First-principles data

Q: What does PET-OMAD-S (machine-learned potential) give for MgZn7O8 (space group P3m1) (-3% biaxial strain in the (0001) plane)?
A: The strain-induced change in total energy is 14.39 meV per atom and the average in-plane stress (tensile positive) is -6.576 GPa.